The etch reaction CoF2(s) + 2 Hhfac(g) → Co(hfac)2(g) + 2 HF(g) of CoF2(s) (space group P42/mnm) was studied in r²SCAN+rVV10 (remark: another spin state is close in energy), where its total reaction energy per atom removed equals 1.34 eV.